- Ag3Pd2 (space group C2/m, no. 12): r²SCAN (remark: without LO-TO splitting) highest optical phonon frequency at Γ 172 cm-1